Crystal & Case & Theory & Remark & Ti 2p3/2 core-level binding energy (CLBE, Fermi-level reference, aligned to one measured peak) [eV] \\
\hline
clean (100) surface of TiN & surface Ti atom (bonded to 5 N, and to O of the adsorbate; 0.2 Å above the adsorbate-free surface's top heavy atom) beside intact adsorbed MeCHO, θ = 0.86 nm⁻² & PBEsol ΔSCF on r2SCAN+rVV10 geometries & its lab check passed, but had no case like this; its calibration, in a metal, may not carry over & 455.38 \\
bare C54-phase TiSi$_{2}$(001) & surface Ti atom (bonded to 8 Si, and to Cl of the adsorbate; 0.1 Å above the adsorbate-free surface's top heavy atom; one of 3 alike) beside intact adsorbed BCl3, θ = 0.64 nm⁻² & RPBE ΔSCF on r2SCAN+rVV10 geometries & its lab check passed, but had no case like this; the thin slab distorts; the surface is metastable, as it has a lower form; its calibration, in a metal, may not carry over & 454.00 \\